Computed values

Q: What does scalar-relativistic PBE0 give for the C + Na system (two neutral atoms in free space) (lowest electronic state found, classical scattering by the repulsive part of the potential, by centre-of-mass energy) (remark: not checked against measurements)?
A: The transport cross section at 100 eV is 1.52 Å², the transport cross section at 300 eV is 0.773 Å², the transport cross section at 1000 eV is 0.314 Å² and the transport cross section at 3000 eV is 0.106 Å².

Task: estimate the scalar-relativistic Hartree-Fock result for the F + Ga system (two neutral atoms in free space) (lowest electronic state found, classical scattering by the repulsive part of the potential, by centre-of-mass energy) (remark: not checked against measurements).
Answer: transport cross section at 100 eV 2.54 Å², transport cross section at 300 eV 1.47 Å², transport cross section at 1000 eV 0.689 Å² and transport cross section at 3000 eV 0.314 Å²

Q: What does scalar-relativistic r2SCAN give for an isolated pair of neutral F and Y atoms (lowest electronic state found, classical scattering by the repulsive part of the potential, by centre-of-mass energy) (remark: not checked against measurements)?
A: The transport cross section at 100 eV is 2.74 Å², the transport cross section at 300 eV is 1.67 Å², the transport cross section at 1000 eV is 0.834 Å² and the transport cross section at 3000 eV is 0.374 Å².

Q: What does scalar-relativistic r2SCAN give for the Au + Hg system (two neutral atoms in free space) (lowest electronic state found, classical scattering by the repulsive part of the potential, by centre-of-mass energy) (remark: not checked against measurements)?
A: The transport cross section at 100 eV is 6.12 Å², the transport cross section at 300 eV is 4.06 Å², the transport cross section at 1000 eV is 2.38 Å² and the transport cross section at 3000 eV is 1.38 Å².

Task: estimate the scalar-relativistic MP2 result for the Ba + Tl system (two neutral atoms in free space) (lowest electronic state found, classical scattering by the repulsive part of the potential, by centre-of-mass energy) (remark: not checked against measurements).
Answer: transport cross section at 100 eV 6.35 Å², transport cross section at 300 eV 4.07 Å², transport cross section at 1000 eV 2.37 Å² and transport cross section at 3000 eV 1.32 Å²

Task: estimate the scalar-relativistic LDA result for the Sb + Te system (two neutral atoms in free space) (lowest electronic state found, classical scattering by the repulsive part of the potential, by centre-of-mass energy) (remark: not checked against measurements).
Answer: transport cross section at 100 eV 5.72 Å², transport cross section at 300 eV 3.70 Å², transport cross section at 1000 eV 2.11 Å² and transport cross section at 3000 eV 1.13 Å²

Q: What does scalar-relativistic LDA give for the N + Zr system (two neutral atoms in free space) (lowest electronic state found, classical scattering by the repulsive part of the potential, by centre-of-mass energy) (remark: not checked against measurements)?
A: The transport cross section at 100 eV is 2.46 Å², the transport cross section at 300 eV is 1.52 Å², the transport cross section at 1000 eV is 0.726 Å² and the transport cross section at 3000 eV is 0.321 Å².

Q: What does scalar-relativistic MP2 give for the H + Cd system (two neutral atoms in free space) (lowest electronic state found, classical scattering by the repulsive part of the potential, by centre-of-mass energy) (remark: not checked against measurements)?
A: The transport cross section at 100 eV is 1.07 Å², the transport cross section at 300 eV is 0.523 Å², the transport cross section at 1000 eV is 0.192 Å² and the transport cross section at 3000 eV is 0.0614 Å².

Q: What does scalar-relativistic CCSD(T) give for the Na + Ca system (two neutral atoms in free space) (lowest electronic state found, classical scattering by the repulsive part of the potential, by centre-of-mass energy) (remark: not checked against measurements)?
A: The transport cross section at 100 eV is 2.98 Å², the transport cross section at 300 eV is 1.50 Å², the transport cross section at 1000 eV is 0.689 Å² and the transport cross section at 3000 eV is 0.285 Å².

Q: What does scalar-relativistic MP2 give for the K + Re system (two neutral atoms in free space) (lowest electronic state found, classical scattering by the repulsive part of the potential, by centre-of-mass energy) (remark: not checked against measurements; less sure, as one determinant describes the pair poorly)?
A: The transport cross section at 100 eV is 4.20 Å², the transport cross section at 300 eV is 2.63 Å² and the transport cross section at 1000 eV is 1.44 Å².

Task: estimate the scalar-relativistic CCSD(T) result for the Nb + Te system (two neutral atoms in free space) (lowest electronic state found, classical scattering by the repulsive part of the potential, by centre-of-mass energy) (remark: not checked against measurements).
Answer: transport cross section at 100 eV 5.60 Å², transport cross section at 300 eV 3.49 Å², transport cross section at 1000 eV 1.90 Å² and transport cross section at 3000 eV 1.03 Å²

Q: What does scalar-relativistic LDA give for the C + F system (two neutral atoms in free space) (lowest electronic state found, classical scattering by the repulsive part of the potential, by centre-of-mass energy) (remark: not checked against measurements)?
A: The transport cross section at 100 eV is 1.16 Å², the transport cross section at 300 eV is 0.655 Å², the transport cross section at 1000 eV is 0.256 Å² and the transport cross section at 3000 eV is 0.0850 Å².

Q: What does scalar-relativistic ωB97M-V give for an isolated pair of neutral Sr and Ba atoms (lowest electronic state found, classical scattering by the repulsive part of the potential, by centre-of-mass energy) (remark: not checked against measurements)?
A: The transport cross section at 100 eV is 6.12 Å², the transport cross section at 300 eV is 3.65 Å², the transport cross section at 1000 eV is 1.91 Å² and the transport cross section at 3000 eV is 1.01 Å².

Q: What does scalar-relativistic ωB97M-V give for the Li + Ga system (two neutral atoms in free space) (lowest electronic state found, classical scattering by the repulsive part of the potential, by centre-of-mass energy) (remark: not checked against measurements)?
A: The transport cross section at 100 eV is 1.63 Å², the transport cross section at 300 eV is 0.824 Å², the transport cross section at 1000 eV is 0.325 Å² and the transport cross section at 3000 eV is 0.124 Å².

Q: What does scalar-relativistic LDA give for the B + Cl system (two neutral atoms in free space) (lowest electronic state found, classical scattering by the repulsive part of the potential, by centre-of-mass energy) (remark: not checked against measurements)?
A: The transport cross section at 100 eV is 1.93 Å², the transport cross section at 300 eV is 0.948 Å², the transport cross section at 1000 eV is 0.376 Å² and the transport cross section at 3000 eV is 0.137 Å².

Task: estimate the scalar-relativistic Hartree-Fock result for an isolated pair of neutral Sr and Cd atoms (lowest electronic state found, classical scattering by the repulsive part of the potential, by centre-of-mass energy) (remark: not checked against measurements).
Answer: transport cross section at 100 eV 5.13 Å², transport cross section at 300 eV 3.17 Å², transport cross section at 1000 eV 1.79 Å² and transport cross section at 3000 eV 0.942 Å²

Q: What does scalar-relativistic ωB97M-V give for the Fe + Tc system (two neutral atoms in free space) (lowest electronic state found, classical scattering by the repulsive part of the potential, by centre-of-mass energy) (remark: not checked against measurements)?
A: The transport cross section at 100 eV is 3.55 Å², the transport cross section at 300 eV is 2.33 Å², the transport cross section at 1000 eV is 1.35 Å² and the transport cross section at 3000 eV is 0.722 Å².

Task: estimate the scalar-relativistic PBE0 result for the H + Al system (two neutral atoms in free space) (lowest electronic state found, classical scattering by the repulsive part of the potential, by centre-of-mass energy) (remark: not checked against measurements).
Answer: transport cross section at 100 eV 0.642 Å², transport cross section at 300 eV 0.226 Å² and transport cross section at 1000 eV 0.0631 Å²

Q: What does scalar-relativistic LDA give for the Cl + V system (two neutral atoms in free space) (lowest electronic state found, classical scattering by the repulsive part of the potential, by centre-of-mass energy) (remark: not checked against measurements)?
A: The transport cross section at 100 eV is 3.12 Å², the transport cross section at 300 eV is 1.87 Å², the transport cross section at 1000 eV is 0.912 Å² and the transport cross section at 3000 eV is 0.412 Å².

Task: estimate the scalar-relativistic CCSD(T) result for an isolated neutral Sr–Sr atom pair (lowest electronic state found, classical scattering by the repulsive part of the potential, by centre-of-mass energy) (remark: not checked against measurements).
Answer: transport cross section at 100 eV 5.37 Å², transport cross section at 300 eV 3.16 Å² and transport cross section at 1000 eV 1.60 Å²

Task: estimate the scalar-relativistic PBE0 result for the As + W system (two neutral atoms in free space) (lowest electronic state found, classical scattering by the repulsive part of the potential, by centre-of-mass energy) (remark: not checked against measurements).
Answer: transport cross section at 100 eV 4.71 Å², transport cross section at 300 eV 3.01 Å², transport cross section at 1000 eV 1.69 Å² and transport cross section at 3000 eV 0.953 Å²

Task: estimate the scalar-relativistic LDA result for the H + Cs system (two neutral atoms in free space) (lowest electronic state found, classical scattering by the repulsive part of the potential, by centre-of-mass energy) (remark: not checked against measurements).
Answer: transport cross section at 100 eV 1.39 Å², transport cross section at 300 eV 0.617 Å², transport cross section at 1000 eV 0.221 Å² and transport cross section at 3000 eV 0.0714 Å²

Task: estimate the scalar-relativistic ωB97M-V result for an isolated pair of neutral C and Pt atoms (lowest electronic state found, classical scattering by the repulsive part of the potential, by centre-of-mass energy) (remark: not checked against measurements).
Answer: transport cross section at 100 eV 2.57 Å², transport cross section at 300 eV 1.62 Å², transport cross section at 1000 eV 0.825 Å² and transport cross section at 3000 eV 0.386 Å²

Q: What does scalar-relativistic r2SCAN give for an isolated pair of neutral Cr and Ni atoms (lowest electronic state found, classical scattering by the repulsive part of the potential, by centre-of-mass energy) (remark: not checked against measurements)?
A: The transport cross section at 100 eV is 3.03 Å², the transport cross section at 300 eV is 1.89 Å², the transport cross section at 1000 eV is 1.02 Å² and the transport cross section at 3000 eV is 0.541 Å².

Q: What does scalar-relativistic MP2 give for the He + Xe system (two neutral atoms in free space) (lowest electronic state found, classical scattering by the repulsive part of the potential, by centre-of-mass energy) (remark: the same calculation in r2SCAN missed its lab check on noble gases' repulsion below 80 eV)?
A: The transport cross section at 100 eV is 2.05 Å², the transport cross section at 300 eV is 1.00 Å², the transport cross section at 1000 eV is 0.388 Å² and the transport cross section at 3000 eV is 0.144 Å².

Q: What does scalar-relativistic CCSD(T) give for the Sr + Y system (two neutral atoms in free space) (lowest electronic state found, classical scattering by the repulsive part of the potential, by centre-of-mass energy) (remark: not checked against measurements; less sure, as one determinant describes the pair poorly)?
A: The transport cross section at 100 eV is 5.23 Å², the transport cross section at 300 eV is 3.15 Å² and the transport cross section at 1000 eV is 1.62 Å².

Q: What does scalar-relativistic LDA give for an isolated pair of neutral N and Nb atoms (lowest electronic state found, classical scattering by the repulsive part of the potential, by centre-of-mass energy) (remark: not checked against measurements)?
A: The transport cross section at 100 eV is 2.42 Å², the transport cross section at 300 eV is 1.51 Å², the transport cross section at 1000 eV is 0.732 Å² and the transport cross section at 3000 eV is 0.325 Å².

Task: estimate the scalar-relativistic PBE0 result for the Be + Ar system (two neutral atoms in free space) (lowest electronic state found, classical scattering by the repulsive part of the potential, by centre-of-mass energy) (remark: not checked against measurements).
Answer: transport cross section at 100 eV 1.97 Å², transport cross section at 300 eV 0.893 Å², transport cross section at 1000 eV 0.340 Å² and transport cross section at 3000 eV 0.117 Å²

Q: What does scalar-relativistic ωB97M-V give for the Cd + Ba system (two neutral atoms in free space) (lowest electronic state found, classical scattering by the repulsive part of the potential, by centre-of-mass energy) (remark: not checked against measurements)?
A: The transport cross section at 100 eV is 5.69 Å², the transport cross section at 300 eV is 3.63 Å², the transport cross section at 1000 eV is 2.08 Å² and the transport cross section at 3000 eV is 1.12 Å².

Task: estimate the scalar-relativistic MP2 result for an isolated pair of neutral Ar and Te atoms (lowest electronic state found, classical scattering by the repulsive part of the potential, by centre-of-mass energy) (remark: not checked against measurements).
Answer: transport cross section at 100 eV 4.78 Å², transport cross section at 300 eV 2.83 Å², transport cross section at 1000 eV 1.42 Å² and transport cross section at 3000 eV 0.690 Å²

Task: estimate the scalar-relativistic MP2 result for the K + Te system (two neutral atoms in free space) (lowest electronic state found, classical scattering by the repulsive part of the potential, by centre-of-mass energy) (remark: not checked against measurements).
Answer: transport cross section at 100 eV 4.92 Å², transport cross section at 300 eV 2.89 Å², transport cross section at 1000 eV 1.44 Å² and transport cross section at 3000 eV 0.707 Å²

Q: What does scalar-relativistic MP2 give for the Ti + Zn system (two neutral atoms in free space) (lowest electronic state found, classical scattering by the repulsive part of the potential, by centre-of-mass energy) (remark: not checked against measurements)?
A: The transport cross section at 100 eV is 3.43 Å², the transport cross section at 300 eV is 2.03 Å², the transport cross section at 1000 eV is 1.05 Å² and the transport cross section at 3000 eV is 0.544 Å².